Formula & Case & Theory & Remark & ¹⁷O quadrupolar coupling constant C_Q [MHz] \\
\hline
amorphous InGaZnO$_4$ & O atom (bonded to 2 In, 1 Ga and 1 Zn; 3.53 Å from the defect) at an O vacancy (charge 0; the missing O was bonded to 1 In and 3 Ga; nearest metals Ga at 1.8 Å, Ga at 2.3 Å, Ga at 2.3 Å, In at 2.4 Å and Ga at 3.6 Å) & HSE06 on r²SCAN geometries & such values missed their lab check; a learned potential made the glass; it may ionize in a larger cell & -3.02 \\